Computed values

Task: estimate the LDA result for LiNaAg2I4 in I-42m.
Answer: m_e* 0.25 m₀

Q: What does PET-OMat-S (machine-learned potential) give for the Hf-Ta-Mg compound HfTaMg2 in P4/mmm?
A: The lowest Γ-point phonon frequency excluding acoustic modes (imaginary reported as negative) is 97.61 cm^-1.

Task: estimate the HSE06 result for Na3Ca3P2Sb in P-62m.
Answer: calculated bandgap 1.32 eV

Q: What does HLE16 give for ordered Mg0.5Cd0.5SnAs2 in I-4?
A: The m_e* is 0.06 m₀.

Q: What does r2SCAN give for ordered CaMgSn0.25Ge0.75 in I4mm?
A: The average volume per atom is 24.6 Å³/atom.

Task: estimate the r2SCAN result for the Mg-Nd compound Mg3Nd in Fm-3m.
Answer: density of electronic states g(E) within roughly 0.4 eV on either side of the Fermi level 1.478 states/eV per atom, spin polarisation of the electronic states near the Fermi level 64.31 % and highest spin moment of any atom 3.522 Bohr magnetons
Measurements on Mg3Nd (Fm-3m) find an ordered moment of 1.3 μB (DO3, for Nd, 2 K, neutron diffraction).

Task: estimate the PBEsol result for zinc-blende BeS in F-43m (+2% uniaxial strain along [110]).
Answer: calculated bandgap 2.78 eV
In the lab, unstrained BeS (F-43m) shows a band gap of 5.5 eV.

Task: estimate the PBE0 result for cesium potassium silver antimonide (Cs3K2AgSb2) in R-3m.
Answer: calculated bandgap 2.22 eV